Calculated properties

We ran HISS on oxygen vacancy near the a-ZrO2/a-Al2O3 interface (within a-ZrO2, 5.4 Å beyond interface 1, first shell of 3 Zr) (remark: one site in one model; a lower structure may be missing; the same calculation in HSE06 missed its lab check) and found that its +2/0 trap level above the valence band edge of amorphous ZrO2 is 4.72 eV.